compound; system; method; Cu-Cl distance (bond that the reaction breaks) [Å]; Cu-Cl Mayer bond order (bond that the reaction breaks); H-O distance (bond that the reaction breaks) [Å]; H-O Mayer bond order (bond that the reaction breaks); Cu-O distance (bond that the reaction forms) [Å]; Cu-O Mayer bond order (bond that the reaction forms)
reactant adduct in the vapor-phase protolysis step CuCl + H2O2 → Cu(OOH) + HCl; S = 0; ωB97X-D3(BJ); 2.08; 0.97; 0.97; 0.95; 1.98; 0.35